Simulation summary

Q: What does PBE give for trigonal LaAgZnAs2 (P3m1, trigonal) (applied [1-100]–[0001] shear of +1.8%)?
A: The energy relative to the unstrained cell is 0.066 meV/atom and the shear stress is 0.068 GPa.

Task: estimate the PET-MAD-S 1.6 (machine-learned potential) result for trigonal InGaNAs (P3m1, trigonal) (+2% axial strain in the [0001] direction).
Answer: energy relative to the unstrained cell 3.675 meV/atom and uniaxial stress, positive in tension 3.122 GPa

Q: What does r2SCAN+D3(BJ) give for orthorhombic SnSiO4 (Cmmm, orthorhombic) (under biaxial strain of +2.4% in the (001) plane, other dimensions fixed)?
A: The energy relative to the unstrained cell is 17.65 meV/atom and the mean in-plane stress, positive in tension is 12.04 GPa.

Q: What does MACE-MPA-0 (machine-learned potential) give for gamma-Ni2SiO4 ((111) biaxial strain, ε = -2.4%)?
A: The energy relative to the unstrained cell is 16.11 meV/atom and the mean in-plane stress, positive in tension is -11.63 GPa.

Task: estimate the PBEsol result for a 2D sheet of WMoSe4 (-2.4% equibiaxial in-plane strain).
Answer: energy relative to the unstrained cell 17.97 meV/atom and mean in-plane stress, positive in tension -3.937 N/m

Task: estimate the GFN1-xTB (tight binding) result for Ga3Al3As5Sb (P3m1) (+2% biaxial strain in the (0001) plane, other dimensions held).
Answer: energy relative to the unstrained cell 7.996 meV/atom and mean in-plane stress, positive in tension 2.585 GPa

Task: estimate the PET-OMat-S (machine-learned potential) result for Co3Ni4Ge4 (P3m1) (+0.5% biaxial strain in the (11-20) plane).
Answer: energy relative to the unstrained cell 0.432 meV/atom and mean in-plane stress, positive in tension 1.103 GPa

Task: estimate the MACE-MPA-0 (machine-learned potential) result for MnP-type NiSi (Pnma) (-1% biaxial strain in the (010) plane).
Answer: energy relative to the unstrained cell 0.944 meV/atom and mean in-plane stress, positive in tension -1.210 GPa

Q: What does SevenNet-0 (machine-learned potential) give for hexagonal PrHg2 (P6/mmm, hexagonal) (applied [1-100]–[0001] shear of +1.2%) (remark: not the ground state)?
A: The energy relative to the unstrained cell is 0.202 meV/atom and the shear stress is 0.204 GPa.

Task: estimate the PBEsol result for rhombohedral Ag2TaNbO6 (R3, rhombohedral) (under biaxial strain of +4.5% in the (0001) plane, other dimensions fixed).
Answer: energy relative to the unstrained cell 45.97 meV/atom and mean in-plane stress, positive in tension 12.11 GPa

Task: estimate the PET-OMAD-S (machine-learned potential) result for hexagonal Ni3Sb (P6_3/mmc, hexagonal) (under biaxial strain of +1.5% in the (0001) plane, other dimensions fixed).
Answer: energy relative to the unstrained cell 6.570 meV/atom and mean in-plane stress, positive in tension 5.394 GPa

Q: What does SCAN give for trigonal Sn7Si (P3m1, trigonal) ((0001) biaxial strain, ε = -0.75%)?
A: The energy relative to the unstrained cell is 1.267 meV/atom and the mean in-plane stress, positive in tension is -0.813 GPa.